According to r2SCAN meta-GGA, CsTa3O6(SeO3)2 (space group P-3m1) has an enthalpy of formation of -2.32 eV per atom. According to r2SCAN meta-GGA, AgYW2O8 (space group P-1) has an enthalpy of formation of -2.42 eV per atom. At the r2SCAN meta-GGA level, VFeCoGe (space group F-43m) shows an enthalpy of formation of -0.18 eV per atom. At the r2SCAN+rVV10 level, K2Lu5Au3O10 (space group R3m) shows an enthalpy of formation of -2.69 eV per atom. At the r2SCAN+rVV10 level, Ag2NiO2 (space group C2/m) shows an enthalpy of formation of -0.65 eV per atom. According to r2SCAN+rVV10, marcasite-type manganese diantimonide has an enthalpy of formation of -0.12 eV per atom. According to r2SCAN meta-GGA, LuNi2B2 (space group C2/c) has an enthalpy of formation of -0.59 eV per atom. At the r2SCAN+U level, Co5F14 (space group P-1) shows an enthalpy of formation of -2.15 eV per atom. According to PBE0, BaZr2F10 (space group P2_1/c) has an enthalpy of formation of -4.00 eV per atom. According to GGA-PBE, Rb2PtSb2 (space group Cmcm) has an enthalpy of formation of -0.46 eV per atom. At the GGA-PBE level, OsBe2 (space group I4/mmm) shows an enthalpy of formation of -0.10 eV per atom. As measured, CaMoO3 (Pnma) has a formation enthalpy of -296 kcal/mol (298 K). At the r2SCAN+U level, CaMoO3 (space group P-1) shows an enthalpy of formation of -2.57 eV per atom. At the r2SCAN+rVV10 level, Ca2ThS3 (space group P6_3/mmc) shows an enthalpy of formation of -2.30 eV per atom. At the r2SCAN meta-GGA level, InSnPN4 (space group I-4) shows an enthalpy of formation of -0.24 eV per atom. According to r2SCANh, Ca6Sn5Si7O30 (space group P-1) has an enthalpy of formation of -2.82 eV per atom. According to r2SCAN meta-GGA, Hf3Fe2Ni2Si4 (space group Imm2) has an enthalpy of formation of -0.71 eV per atom. According to r2SCAN+rVV10, Ni2PdS6 (space group P2_1/c) has an enthalpy of formation of -0.33 eV per atom. According to vdW-DF-cx, TiS3 (space group P21/m) has an enthalpy of formation of -1.10 eV per atom. At the r2SCAN meta-GGA level, skutterudite iridium triphosphide (space group Im-3) shows an enthalpy of formation of -0.75 eV per atom. According to GGA-PBE, V2MnBC2 (space group Cmcm) (spin polarisation off) has an enthalpy of formation of -0.48 eV per atom. According to r2SCAN meta-GGA, Na4Hg3Sn (space group R-3m) has an enthalpy of formation of -0.26 eV per atom. According to r2SCAN+U, AgNiF3 (space group P-31m) has an enthalpy of formation of -1.74 eV per atom. According to r2SCAN meta-GGA, NaRa2OsO6 (space group Fm-3m) has an enthalpy of formation of -2.16 eV per atom. According to GGA-PBE, Ho3Pt2Si3 (space group Cmcm) has an enthalpy of formation of -1.11 eV per atom.